| Crystal | Symmetry | Case | Functional | Remark | Result |
|---|---|---|---|---|---|
| Sn3Ge4Si5 | No. 6 | neutral silicon-site vacancy (V(Si)) (site 5 of 5), 24-site supercell | WC | - | calculated occupied-unoccupied gap 0.000 eV |
| InNa5S4 | No. 11 | neutral native sulfur interstitial (S(i)), 40-atom simulation cell, with respect to the elemental phases | LDA | doubtful: it includes the strain energy of another functional's geometry | E_f 0.24 eV |
| Al4NiRh2Ru (110) | No. 99 | 4.2 Å slab | r²SCAN | - | avg. NN distance rNN 2.489 Å; film thickness measured between the outermost atomic centers 2.131 Å; shortest interatomic distance 2.432 Å |
| Ru3Ta3GeSi2 | No. 189 | - | GGA-PBEsol | - | N(E) within ~0.4 eV of EF 0.609 states/eV per atom; GH 109.7 GPa; Young's modulus E in the Hill approximation 287.8 GPa; C11 410.4 GPa; C12 178.4 GPa; C13 193.9 GPa |